Simulation summary

crystal  space group  theory  remark  ΔE_f [eV atom⁻¹]
Al5N2AsSb2  Cm  SCAN+rVV10  doubtful: it includes the strain energy of another functional's geometry  -0.52
Zn3CdO8  R-3  MACE-MPA-0 (machine-learned potential)  -  -0.83
MgYAgAu  I4/mmm  OFR2  -  -0.49
ordered LaTe0.5S0.5  R-3m  SevenNet-l3i5 (machine-learned potential)  -  -1.88